GGA-PBEsol gives TiMoNiCo5 (Pmm2) a formation energy per atom of -0.16 eV per atom.

r²SCAN predicts that B2 Ga1 Mn2 (#65) (remark: doubtful: it includes the strain energy of another functional's geometry) has a formation energy per atom of -0.15 eV per atom.

LDA gives W3MoS8 (P-6m2) (remark: doubtful: it includes the strain energy of another functional's geometry) a formation energy per atom of -1.03 eV per atom.

HSE predicts that Mg1 S2 Se1 Zn2 (#107) (remark: doubtful: it includes the strain energy of another functional's geometry) has a formation energy per atom of -0.91 eV per atom.

SCAN+rVV10 predicts that Cr1 Mn8 Ta6 V1 (#139) (remark: doubtful: it includes the strain energy of another functional's geometry) has a formation energy per atom of -0.10 eV per atom.

r2SCAN+D3(BJ) predicts that C<sub>18</sub>H<sub>10</sub>S<sub>4</sub> (#2) has a formation energy per atom of 0.01 eV per atom.

In the lab, Mo3Ge (Pm-3n) shows a formation enthalpy of -21 kJ/mol. GGA-PBEsol gives A15 Mo<sub>3</sub>Ge (#223) a formation energy per atom of -0.21 eV per atom.

GGA-PBEsol gives Cd4 S1 Se1 Te2 (#39) a formation energy per atom of -0.47 eV per atom.

SCAN+rVV10 gives Co2 Ta1 W1 (#11) (remark: doubtful: it includes the strain energy of another functional's geometry) a formation energy per atom of 0.05 eV per atom.

PET-OMat-S (machine-learned potential) gives Hf1 In5 Ir1 (#123) a formation energy per atom of -0.12 eV per atom.

r²SCAN gives C3 Hf3 N1 Nb1 (#38) a formation energy per atom of -1.31 eV per atom.

GGA-PBEsol gives Cs1 Na2 Sb1 (#225) a formation energy per atom of -0.39 eV per atom.

PET-OMat-S+D3(BJ) (machine-learned potential) predicts that CIP (Pmmn) has a formation energy per atom of 0.87 eV per atom.

LDA predicts that Ga1 Sb1 Se2 Te1 (#156) has a formation energy per atom of -0.29 eV per atom.

r2SCAN+D3(BJ) gives Se7 Y5 (#12) (remark: doubtful: it includes the strain energy of another functional's geometry) a formation energy per atom of -2.21 eV per atom.

optB88-vdW predicts that Sn6GePb5 (P3m1) (remark: doubtful: it includes the strain energy of another functional's geometry) has a formation energy per atom of 0.20 eV per atom.